Crystal & Space group & Case & measured & Method & Result \\
\hline
InYB$_{2}$N$_{4}$ & Cm, No. 8 & at 10 GPa & - & PBE & crystal density 5.676 g/cc; average nearest-neighbor distance 1.665 Å; shortest N–neighbor distance in the first coordination shell 1.393 Å; maximum distance from N to its first-shell neighbors 2.217 Å; volume change -19.88 % \\
TiWSe$_{3}$Te & P3m1, No. 156 & - & - & PBE+D3(BJ) & crystal density 7.711 g/cc; average nearest-neighbor distance 2.579 Å; unit cell dimension a 3.417 Å; cell length c 12.70 Å; mean bond length between the Ti site and its 6 nearest neighbours 2.552 Å \\
yttrium scandate & P2/m, No. 10 & - & YScO3 (perovskite, Pnma): density = 4.931 g/cm³ (from unit-cell volume) & PBE & crystal density 4.785 g/cc; average nearest-neighbor distance 2.150 Å; unit cell dimension a 5.802 Å; length of lattice vector b 3.587 Å; cell length c 6.067 Å; β (conventional cell) 91.57 ° \\
Pb$_{3}$MgO$_{4}$ & P4mm, No. 99 & - & - & rev-vdW-DF2 & crystal density 7.875 g/cc; average nearest-neighbor distance 2.223 Å; unit cell dimension a 4.016 Å; cell length c 9.282 Å; mean bond length between the Pb site and its 4 nearest neighbours 2.341 Å \\